DFT results

| Compound | Space group | Case | Functional | Result |
|---|---|---|---|---|
| Ga32Al15AsO72 | P3 | - | r2SCAN | mass density 5.72 g/cm3; E_hull (compound itself excluded from the hull) 41 meV/atom; atomisation energy per atom 5.35 eV per atom |
| Ta2Nb3Mo2 | I4/mmm, tetragonal | - | r2SCAN | average volume per atom 17.2 Å³/atom |
| Mg2AgAl | Cmcm | (001) surface | r2SCAN | specific surface energy 0.85 J/m² |
| Ho3Pt4Al4 | Immm, orthorhombic | - | r2SCAN+rVV10 | mass density 11.29 g/cm3; E_hull (compound itself excluded from the hull) 16 meV/atom; DOS at EF 0.58 per eV per atom |
| Ba5Pd6 | Cmmm, orthorhombic | - | r2SCAN | mass density 6.83 g/cm3; E_hull (compound itself excluded from the hull) 38 meV/atom; atomisation energy per atom 3.73 eV per atom; DOS at EF 0.17 per eV per atom |
| Fe3Co | P4/mmm, tetragonal | - | r2SCAN | E_surf for the lowest-energy termination of the most easily formed face 2.63 J/m²; work function Φ for the most stable facet and termination 4.86 eV |
| Mg6FeO8 | Fm-3m, cubic | - | r2SCAN | theoretical band-gap energy 0.09 eV |
| Hg3CdTe4 | I-42m, tetragonal | - | r2SCAN+rVV10 | formation energy from the elements -0.25 eV per atom |